Calculated properties

formula	symmetry	system	functional	work function Φ [eV]
Ni6Zn2C	Fm-3m	(111) surface, 4.2 Å film	PBEsol	5.2